DFT results

COOH* dissociation into CO* and OH* on Mo(111) | harmonic transition-state theory on RPBE//rev-vdW-DF2 | base-10 logarithm of the forward reaction rate constant in s⁻¹ at 200 °C 11.9 | base-10 logarithm of the forward reaction rate constant in s⁻¹ at 300 °C 12.2 | base-10 logarithm of the forward reaction rate constant in s⁻¹ at 400 °C 12.4 | log10 of the reverse reaction rate per site in s⁻¹ at unit coverages and 300 °C 3.1
CH₃C(O)CC(CH₂)O* → CH₃C(O)CC(CH)O* + H* on Ir(211) | harmonic transition-state theory on rev-vdW-DF2 (remark: this method missed its lab check on barriers) | base-10 logarithm of the forward reaction rate constant in s⁻¹ at 200 °C 7.4 | base-10 logarithm of the forward reaction rate constant in s⁻¹ at 300 °C 8.3 | base-10 logarithm of the forward reaction rate constant in s⁻¹ at 400 °C 9.0 | log10 of the reverse reaction rate per site in s⁻¹ at unit coverages and 300 °C 4.9
reaction cymene* → cyclo[C(C(CH3)2)CHCHC(CH3)CHCH]* + H* on Ru(0001), cymene: p-cymene | harmonic transition-state theory on optB88-vdW//rev-vdW-DF2 (remark: the same calculation in rev-vdW-DF2 missed its lab check on barriers) | base-10 logarithm of the forward reaction rate constant in s⁻¹ at 200 °C 11.8 | base-10 logarithm of the forward reaction rate constant in s⁻¹ at 300 °C 12.0 | base-10 logarithm of the forward reaction rate constant in s⁻¹ at 400 °C 12.1 | log10 of the reverse reaction rate per site in s⁻¹ at unit coverages and 300 °C 6.4 | common logarithm of the reaction probability per molecule striking the surface from the gas at 300 °C 0.0
CCCC(a) → CCC(a) + C(a), Al₃Sc(111), Al/Sc termination | harmonic transition-state theory on rev-vdW-DF2 (remark: this method missed its lab check on barriers) | base-10 logarithm of the forward reaction rate constant in s⁻¹ at 200 °C -1.2 | base-10 logarithm of the forward reaction rate constant in s⁻¹ at 300 °C 1.3 | base-10 logarithm of the forward reaction rate constant in s⁻¹ at 400 °C 3.1
the reaction CH4* → CH3* + H* on Si-terminated C49-TiSi2(021) (axes a < c < b) | harmonic transition-state theory on rev-vdW-DF2 (remark: this method missed its lab check on barriers; the barrier may be too low, as DFT didn't follow the whole path) | base-10 logarithm of the forward reaction rate constant in s⁻¹ at 200 °C -4.2 | base-10 logarithm of the forward reaction rate constant in s⁻¹ at 300 °C -1.8 | base-10 logarithm of the forward reaction rate constant in s⁻¹ at 400 °C -0.1 | log10 of the reverse reaction rate per site in s⁻¹ at unit coverages and 300 °C -4.2 | common logarithm of the reaction probability per molecule striking the surface from the gas at 300 °C -13.4
reaction RhCp(CO)2* + O* → Rh(cyclo[CCHCHCHCH])(CO)2* + OH* on Rh(111) precovered with 5.1 O per nm², A = 1.57 nm² | harmonic transition-state theory on r²SCAN+rVV10//rev-vdW-DF2 (remark: the same calculation in rev-vdW-DF2 missed its lab check on clean surfaces' barriers; the slab's lower magnetic state isn't used; may be too fast, as any rise to the separated fragments isn't counted) | log10 of the forward rate coefficient in s⁻¹ per surface site at 200 °C, for unit coverages of the reactants -3.3 | log10 of the forward rate coefficient in s⁻¹ per surface site at 300 °C, for unit coverages of the reactants -0.5 | log10 of the forward rate coefficient in s⁻¹ per surface site at 400 °C, for unit coverages of the reactants 1.5